Computed values

Sn single atom + V_S(top) + V_S(bottom), nearest pair, in free-standing 1T-SnS₂ monolayer by rev-vdW-DF2 on r2SCAN+rVV10 geometries (remark: not checked against measurements; a trap on the path costs more to leave) -> penetration barrier through the sheet from the landing site 1.08 eV
Ca (single atom) / free-standing pristine 1L 1T-TiS₂ by RPBE on r2SCAN+rVV10 geometries (remark: not checked against measurements) -> penetration barrier through the sheet from the landing site 3.94 eV
one Ag adatom on free-standing monolayer h-BN with a four-atom hole (one N and its three neighbours) whose 6 rim atoms each carry one H by RPBE on r2SCAN+rVV10 geometries (remark: not checked against measurements) -> penetration barrier through the sheet from the landing site 1.41 eV
one Ga atom on a freestanding ML h-BN membrane with a single B-site vacancy (V_B) by rev-vdW-DF2 on r2SCAN+rVV10 geometries (remark: not checked against measurements; leaving the opening costs more) -> penetration barrier through the sheet from the landing site 0.57 eV